DFT results

crystal & symmetry & system & theory & calculated band gap [eV] \\
\hline
N16TaY7Zr8 & P-1 & - & r2SCAN & 0.0 \\
LaRbSe2 & R-3m & - & G0W0 with spin-orbit coupling & 3.5 \\
Ba3HfO15Ta4 & P4/mbm & - & HSE06 & 3.8 \\
C24CuMg16 & C2 & spin-paired calculation & r2SCAN & 0.0 \\
Cu18MoO36Sc17 & P-3m1 & - & r2SCANh & 2.7 \\
Hf3O8Sn & P-1 & - & HSE06 & 5.0 \\
Ag2MgGeS4 & I-4 & - & DD-r2SCANH with spin-orbit coupling & 2.9 \\
Zr2F & P-3m1 & - & r2SCAN & 0.0 \\